Formula  Symmetry  System  Method  Remark  Isotropic ¹¹⁹Sn hyperfine coupling constant A_iso [MHz]  Anisotropic ¹¹⁹Sn hyperfine coupling constant b (A∥ = a + 2b) [MHz]
rutile SnO2  P42/mnm  Mg on Sn's site, charge +1, spin 3/2, about Cs symmetry, nucleus: Sn with 6 O at 2.02 to 2.08 Å, 4.26 Å from the atom with the most spin, mean of 2 alike  PBEsol on HSE06 geometries  a lower, rearranged state exists; the ground state is unsure; not a gapped ground state in this method; the isotropic part lacks core polarization  19.1  -0.15
c-silicon  -  tin–nitrogen complex (Sn_Si–N_Si), charge 0, spin 1/2, about C3v symmetry, nucleus: Sn with 3 Si at 2.54 Å and 1 N at 2.84 Å, part of the defect and with the most spin  DD-PBE0 on HSE06 geometries  the isotropic part lacks core polarization  -1891  -274